DFT results

We ran PET-OMAD-S (machine-learned potential) on cubic RuLaNaH6 (#216) (shear strain of +2.25% between the [001] and [110] directions) and found that its strain energy per atom is 0.281 meV/atom and its shearing stress (τ) is 0.506 GPa.